Computed values

With r2SCAN meta-GGA, we obtain for cubic Sr₂Ru₂O₇ [Fd3̄m] a current spin polarization along the optimal direction of 0.0 %, a maximum altermagnetic spin splitting of 0.00 eV, an average altermagnetic spin splitting of 0.000 eV and a stabilization energy of the best altermagnetic state over the best non-altermagnetic state of 0.0 meV per magnetic atom. Calculations on orthorhombic perovskite DyCoO₃ with r2SCAN meta-GGA yield a current spin polarization along the optimal direction of 0.0 %, a maximum altermagnetic spin splitting of 0.00 eV and an average altermagnetic spin splitting of 0.000 eV. Calculations on hexagonal CsCrBr₃ [P6₃/mmc] with r2SCAN+rVV10 yield a current spin polarization along the optimal direction of 0.0 %, a maximum altermagnetic spin splitting of 0.04 eV and a stabilization energy of the best altermagnetic state over the best non-altermagnetic state of 8.2 meV per magnetic atom. With r2SCAN+rVV10, we obtain for monoclinic NbMoI₈ [Cc] a current spin polarization along the optimal direction of 0.0 %, a maximum altermagnetic spin splitting of 0.00 eV, an average altermagnetic spin splitting of 0.000 eV and a stabilization energy of the best altermagnetic state over the best non-altermagnetic state of -18.3 meV per magnetic atom. Calculations on monoclinic Mn₃V₂SbO₁₂ [Cc] with r2SCAN+U yield a current spin polarization along the optimal direction of 0.0 %, a maximum altermagnetic spin splitting of 0.00 eV, an average altermagnetic spin splitting of 0.000 eV and a stabilization energy of the best altermagnetic state over the best non-altermagnetic state of -18.8 meV per magnetic atom. With r2SCAN meta-GGA, we obtain for O3-NaCrO₂ a current spin polarization along the optimal direction of 0.0 %, a maximum altermagnetic spin splitting of 0.00 eV and an average altermagnetic spin splitting of 0.000 eV. With r2SCAN+U+rVV10, we obtain for orthorhombic MgFe₂Br₆ [Pnnm] a current spin polarization along the optimal direction of 0.0 %, a maximum altermagnetic spin splitting of 0.00 eV, an average altermagnetic spin splitting of 0.000 eV and a stabilization energy of the best altermagnetic state over the best non-altermagnetic state of -0.2 meV per magnetic atom. Calculations on monoclinic K₃TiF₆ [P2₁/c] with r2SCAN+U yield a current spin polarization along the optimal direction of 0.0 %, a maximum altermagnetic spin splitting of 0.00 eV, an average altermagnetic spin splitting of 0.000 eV and a stabilization energy of the best altermagnetic state over the best non-altermagnetic state of 0.0 meV per magnetic atom. Calculations on Fe2GaO4 [Imma] with r2SCAN+U yield a current spin polarization along the optimal direction of 0.0 %, a maximum altermagnetic spin splitting of 0.00 eV, an average altermagnetic spin splitting of 0.000 eV and a stabilization energy of the best altermagnetic state over the best non-altermagnetic state of -10.5 meV per magnetic atom. With r2SCAN+U, we obtain for tetragonal CrSnOsO₆ [P4₂nm] a current spin polarization along the optimal direction of 0.0 %, a maximum altermagnetic spin splitting of 0.00 eV, an average altermagnetic spin splitting of 0.000 eV and a stabilization energy of the best altermagnetic state over the best non-altermagnetic state of -37.0 meV per magnetic atom. With r2SCAN meta-GGA, we obtain for LiRuO3 [P6322] a current spin polarization along the optimal direction of 0.0 %, a maximum altermagnetic spin splitting of 0.41 eV, an average altermagnetic spin splitting of 0.052 eV and a stabilization energy of the best altermagnetic state over the best non-altermagnetic state of 62.1 meV per magnetic atom. Calculations on tetragonal RuO₂ [P4₂/mnm] with r2SCAN meta-GGA yield a current spin polarization along the optimal direction of 2 %, a maximum altermagnetic spin splitting of 0.70 eV, an average altermagnetic spin splitting of 0.141 eV and a stabilization energy of the best altermagnetic state over the best non-altermagnetic state of 24.4 meV per magnetic atom. With r2SCAN+U, we obtain for tetragonal FeF₃ [P4₂/mnm] a current spin polarization along the optimal direction of 0.0 %, a maximum altermagnetic spin splitting of 0.00 eV, an average altermagnetic spin splitting of 0.000 eV and a stabilization energy of the best altermagnetic state over the best non-altermagnetic state of -4.2 meV per magnetic atom. Calculations on CrOF2 [Cc] with r2SCAN+U yield a current spin polarization along the optimal direction of 0.0 %, a maximum altermagnetic spin splitting of 0.00 eV, an average altermagnetic spin splitting of 0.000 eV and a stabilization energy of the best altermagnetic state over the best non-altermagnetic state of -238.4 meV per magnetic atom. Calculations on monoclinic Dy₂CoTiO₆ [P2₁/c] with r2SCAN meta-GGA yield a current spin polarization along the optimal direction of 0.0 %, a maximum altermagnetic spin splitting of 0.00 eV, an average altermagnetic spin splitting of 0.000 eV and a stabilization energy of the best altermagnetic state over the best non-altermagnetic state of -7.3 meV per magnetic atom. Calculations on monoclinic LiCr₂O₄ [C2/c] with r2SCAN+U yield a current spin polarization along the optimal direction of 0.0 %, a maximum altermagnetic spin splitting of 0.00 eV, an average altermagnetic spin splitting of 0.000 eV and a stabilization energy of the best altermagnetic state over the best non-altermagnetic state of -0.3 meV per magnetic atom. With r2SCAN meta-GGA, we obtain for tetragonal VClF₂ [P4₂/mnm] a current spin polarization along the optimal direction of 0.0 %, a maximum altermagnetic spin splitting of 0.00 eV, an average altermagnetic spin splitting of 0.000 eV and a stabilization energy of the best altermagnetic state over the best non-altermagnetic state of -136.9 meV per magnetic atom. With r2SCAN+rVV10, we obtain for tetragonal GaCrReO₆ [P4₂nm] a current spin polarization along the optimal direction of 0.0 %, a maximum altermagnetic spin splitting of 0.00 eV, an average altermagnetic spin splitting of 0.000 eV and a stabilization energy of the best altermagnetic state over the best non-altermagnetic state of -15.4 meV per magnetic atom. With r2SCAN+U, we obtain for NiVO(AsO4) [C2/c] a current spin polarization along the optimal direction of 0.0 %, a maximum altermagnetic spin splitting of 0.00 eV, an average altermagnetic spin splitting of 0.000 eV and a stabilization energy of the best altermagnetic state over the best non-altermagnetic state of -10.9 meV per magnetic atom. Calculations on tetragonal Ti₂ReO₆ [P4₂/mnm] with r2SCAN meta-GGA yield a current spin polarization along the optimal direction of 0.0 %, a maximum altermagnetic spin splitting of 0.00 eV, an average altermagnetic spin splitting of 0.000 eV and a stabilization energy of the best altermagnetic state over the best non-altermagnetic state of -10.0 meV per magnetic atom. Calculations on monoclinic MnVO₃F [Cc] with r2SCAN+U yield a current spin polarization along the optimal direction of 0.0 %, a maximum altermagnetic spin splitting of 0.00 eV, an average altermagnetic spin splitting of 0.000 eV and a stabilization energy of the best altermagnetic state over the best non-altermagnetic state of -23.3 meV per magnetic atom. Calculations on Cr2MoO5(OH) [Pmn21] with r2SCAN+U yield a current spin polarization along the optimal direction of 0.0 %, a maximum altermagnetic spin splitting of 0.00 eV, an average altermagnetic spin splitting of 0.000 eV and a stabilization energy of the best altermagnetic state over the best non-altermagnetic state of -19.3 meV per magnetic atom. Calculations on Cs2AgFeCl6 [Fm-3m] with r2SCAN+U+rVV10 yield a current spin polarization along the optimal direction of 0.0 %, a maximum altermagnetic spin splitting of 0.00 eV and an average altermagnetic spin splitting of 0.000 eV. With r2SCAN meta-GGA, we obtain for orthorhombic V₂ClF₅ [Imm2] a current spin polarization along the optimal direction of 0.0 %, a maximum altermagnetic spin splitting of 0.00 eV, an average altermagnetic spin splitting of 0.000 eV and a stabilization energy of the best altermagnetic state over the best non-altermagnetic state of -41.7 meV per magnetic atom.